Calculated properties

monoclinic Pd2Ni(001) in C2/m, No. 12, thickness t = 11.6 Å
functional: r2SCAN
computed band gap Eg: 0.00 eV

tetragonal ordered ZrIn0.5Al0.5 in I4/mmm, No. 139, silicon-on-aluminum substitution, 1/8 substitution
functional: HSE06
density of electronic states g(E) within roughly 0.4 eV on either side of the Fermi level: 0.496 states/eV per atom